Calculated properties

When Ca2AgSi in Fm-3m is calculated with vdW-DF-cx, the formation energy is -0.41 eV/atom.

When Y3PdCd2 in P4/mmm is calculated with DFT (PBEsol), the formation energy is -0.53 eV/atom.

When Y2PdTe in R3m is calculated with PET-OMat-S (machine-learned potential), the formation energy is -1.07 eV/atom.

We ran r2SCAN meta-GGA on CrMn2Si in Fm-3m and found that its formation energy is -0.10 eV/atom.

When InScAu2Si2 in P-6m2 is calculated with HSE06 hybrid DFT, the formation energy is -0.42 eV/atom.

When AgInSe2O8 in C2/m is calculated with BLYP (remark: doubtful: it includes the strain energy of another functional's geometry), the formation energy is -0.33 eV/atom.

When Pt2Ni3 in R-3m is calculated with optB88-vdW (remark: doubtful: it includes the strain energy of another functional's geometry), the formation energy is 0.01 eV/atom.

When BaSrAg2Sb2 in P-3m1 is calculated with DFT (PBEsol), the formation energy is -0.78 eV/atom.